formula  symmetry  case  method  work function [eV]
CaPb(110)  P4/mmm, #123  film thickness 5.0 Å  HSE06  2.67
Y3Ni2CuAl3  -  film, in (10-10) orientation,, roughly 12 angstroms thick, using the ordered phase's crystallographic axes  r²SCAN  3.03
SrAgZnSi2  I-4m2  (100) surface, 4.3 Å film  HSE03  3.47
WPt4(110)  I4/m, #87  film thickness 8.8 Å  MGGAC  4.91
PtNiSb4(110)  P2/m, #10  film thickness 12.6 Å  WC  4.65
Ni3Cu2Ga  Cmmm  (100) surface, 7.3 Å film  LDA  4.97
MgRu2Ge2(100)  I4/mmm, #139  film thickness 6.3 Å  PBEsol  4.51
BaSc2S3(11-20)  P-3m1, #164  film thickness 3.8 Å  r2SCAN+SOC  2.11